DFT results

The neutral V_{Zn} defect in TiNbZn2 (P4/mmm, #123) (calculated in a cell of 32 atoms) was studied in DFT (r2SCAN), where its mean density of states in a window of roughly ±0.4 eV centred on EF equals 0.710 states/eV per atom.

Within DFT (PBEsol), the La_{Pu} defect in PuBi (Fm-3m, #225) (sublattice concentration 1/16) is found to have a substitution energy E_sub of -1.12 eV.

the (010) Ni2AlP surface (P21/c, #14) (5.4-Å-thick slab) was studied in PBEsol+DMFT, where its largest persistent d-electron local moment in the paramagnet equals 0.053 Bohr magnetons, its max. d-shell μ_inst equals 1.000 Bohr magnetons and its mass enhancement m*/m equals 1.177.

Within vdW-DF-cx, a vanadium-on-Ge substitution in GeS2 (P42/nmc, #137) (sublattice concentration 1/8) is found to have a calculated HOMO-LUMO energy gap ΔEHL of 0.000 eV.

Within DFT (PBEsol), the neutral Li_{Na} defect in NaLi2InF6 (R3, #146) (40 atoms per supercell, pure elements as reference) is found to have an energy of formation of -0.14 eV.

the (100) BaRhGe3 surface (I4mm, #107) (9.0-Å-thick slab) was studied in DFT (PBEsol), where its work function equals 3.59 eV.

Within rev-vdW-DF2, the (110) CrFe2Al surface (P4/mmm, #123) (3.9-Å-thick slab) (remark: doubtful) is found to have a work function of 4.82 eV.

Within SCAN+rVV10, CsFeF4 (P4/nmm, #129) (remark: not the ground state) is found to have a maximum local spin moment of 4.304 Bohr magnetons.

UNiSb2 (P4/nmm) was studied in PBEsol+SOC (remark: doubtful), where its magnetic moment per atom equals 0.28 μ_B/atom.

Within DFT (r2SCAN), the (110) Pd4Cu5 surface (I4/mmm, #139) (5.7-Å-thick slab) (remark: doubtful) is found to have a mean density of states in a window of roughly ±0.2 eV centred on EF of 0.458 states/eV per atom.

Within DFT (PBEsol), the (001) Fe3Pt2Pd surface (P2/m, #10) (6.5-Å-thick slab) is found to have a work function of 5.09 eV.

Within MACE-MPA-0 (machine-learned potential), TiMnPtAl (F-43m, #216) is found to have a bulk modulus B of 154 GPa.